Simulation summary

Compound, System, Method, Remark, Result
Lu + Tl system (two neutral atoms in free space), "lowest potential curve found, separated-atom asymptote set to zero", scalar-relativistic r²SCAN, not checked against measurements, interaction energy (0.45 Å apart) 7623.3 eV; interaction energy (0.5 Å apart) 5358.0 eV; interaction energy (0.6 Å apart) 2725.3 eV; interaction energy (0.7 Å apart) 1501.2 eV; interaction energy (0.8 Å apart) 865.1 eV; interaction energy (0.9 Å apart) 516.2 eV
Ni + Bi system (two neutral atoms in free space), "lowest potential curve found, separated-atom asymptote set to zero", scalar-relativistic Hartree-Fock, not checked against measurements, interaction energy (0.8 Å apart) 509.7 eV; interaction energy (0.9 Å apart) 317.4 eV
an isolated pair of neutral Cu and Kr atoms, "lowest electronic state found, relative to the separate atoms", scalar-relativistic CCSD(T), not checked against measurements, interaction energy (2.4 Å apart) 0.294 eV; interaction energy (2.6 Å apart) 0.165 eV
Ne + Bi system (two neutral atoms in free space), "lowest potential curve found, separated-atom asymptote set to zero", scalar-relativistic CCSD(T), not checked against measurements, interaction energy (0.35 Å apart) 3490.9 eV; interaction energy (0.4 Å apart) 2455.3 eV; interaction energy (0.45 Å apart) 1768.6 eV; interaction energy (0.5 Å apart) 1294.2 eV; interaction energy (0.6 Å apart) 724.8 eV; interaction energy (0.7 Å apart) 431.5 eV
Co + Pd system (two neutral atoms in free space), "lowest potential curve found, separated-atom asymptote set to zero", scalar-relativistic ωB97M-V, not checked against measurements, interaction energy (0.7 Å apart) 561.1 eV; interaction energy (0.8 Å apart) 323.4 eV; interaction energy (0.9 Å apart) 194.9 eV; interaction energy (1 Å apart) 120.5 eV; interaction energy (1.1 Å apart) 75.37 eV; interaction energy (1.2 Å apart) 47.11 eV
O + Rb system (two neutral atoms in free space), "lowest potential curve found, separated-atom asymptote set to zero", scalar-relativistic r²SCAN, not checked against measurements, interaction energy (1.6 Å apart) 0.323 eV; interaction energy (1.8 Å apart) -1.814 eV; interaction energy (2 Å apart) -2.773 eV
an isolated pair of neutral Fe and Pt atoms, "lowest electronic state found, relative to the separate atoms", scalar-relativistic CCSD(T), not checked against measurements, interaction energy (0.3 Å apart) 11056.8 eV; interaction energy (0.35 Å apart) 7307.8 eV; interaction energy (0.9 Å apart) 243.8 eV
Pd + In system (two neutral atoms in free space), "lowest potential curve found, separated-atom asymptote set to zero", scalar-relativistic CCSD(T), not checked against measurements, interaction energy (0.9 Å apart) 390.6 eV; interaction energy (1 Å apart) 252.0 eV; interaction energy (1.1 Å apart) 164.1 eV; interaction energy (1.2 Å apart) 107.8 eV; interaction energy (1.3 Å apart) 70.01 eV; interaction energy (1.4 Å apart) 44.46 eV
H + Al system (two neutral atoms in free space), "lowest potential curve found, separated-atom asymptote set to zero", scalar-relativistic LDA, not checked against measurements, interaction energy (0.05 Å apart) 2741.8 eV; interaction energy (0.07 Å apart) 1769.1 eV; interaction energy (0.1 Å apart) 1072.4 eV; interaction energy (0.125 Å apart) 762.0 eV; interaction energy (0.15 Å apart) 564.0 eV; interaction energy (0.2 Å apart) 335.5 eV
an isolated pair of neutral Co and Ni atoms, "lowest electronic state found, relative to the separate atoms", scalar-relativistic r²SCAN, not checked against measurements, interaction energy (0.25 Å apart) 8058.6 eV; interaction energy (0.3 Å apart) 5208.5 eV; interaction energy (0.35 Å apart) 3553.5 eV; interaction energy (0.4 Å apart) 2475.0 eV; interaction energy (0.45 Å apart) 1691.0 eV; interaction energy (0.5 Å apart) 1176.6 eV
Li + Sc system (two neutral atoms in free space), "lowest potential curve found, separated-atom asymptote set to zero", scalar-relativistic LDA, not checked against measurements, interaction energy (1.3 Å apart) 5.055 eV; interaction energy (1.4 Å apart) 3.301 eV; interaction energy (1.5 Å apart) 2.186 eV; interaction energy (1.6 Å apart) 1.435 eV; interaction energy (1.8 Å apart) 0.433 eV; interaction energy (2 Å apart) -0.232 eV
an isolated pair of neutral N and Pd atoms, "lowest electronic state found, relative to the separate atoms", scalar-relativistic ωB97M-V, not checked against measurements, interaction energy (1 Å apart) 36.34 eV; interaction energy (1.1 Å apart) 20.67 eV; interaction energy (1.2 Å apart) 11.10 eV; interaction energy (1.3 Å apart) 5.299 eV; interaction energy (1.4 Å apart) 1.884 eV; interaction energy (1.5 Å apart) -0.049 eV
C + Na system (two neutral atoms in free space), "lowest potential curve found, separated-atom asymptote set to zero", scalar-relativistic ωB97M-V, not checked against measurements, interaction energy (1.3 Å apart) 6.345 eV; interaction energy (1.4 Å apart) 4.272 eV; interaction energy (1.5 Å apart) 2.258 eV; interaction energy (1.6 Å apart) 0.729 eV; interaction energy (1.8 Å apart) -1.055 eV; interaction energy (2 Å apart) -1.795 eV
an isolated pair of neutral Sn and Hg atoms, "lowest electronic state found, relative to the separate atoms", scalar-relativistic MP2, not checked against measurements, interaction energy (2.6 Å apart) -0.414 eV
Sb + Tl system (two neutral atoms in free space), "lowest potential curve found, separated-atom asymptote set to zero", scalar-relativistic PBE0, not checked against measurements, interaction energy (0.4 Å apart) 8887.6 eV; interaction energy (0.45 Å apart) 6229.8 eV; interaction energy (0.5 Å apart) 4524.2 eV; interaction energy (0.6 Å apart) 2550.7 eV; interaction energy (0.7 Å apart) 1482.2 eV; interaction energy (0.8 Å apart) 892.8 eV
Br + Kr system (two neutral atoms in free space), "lowest potential curve found, separated-atom asymptote set to zero", scalar-relativistic CCSD(T), not checked against measurements, interaction energy (2 Å apart) 4.924 eV; interaction energy (2.2 Å apart) 2.407 eV; interaction energy (2.4 Å apart) 1.142 eV; interaction energy (2.6 Å apart) 0.525 eV; interaction energy (2.8 Å apart) 0.228 eV; interaction energy (3 Å apart) 0.087 eV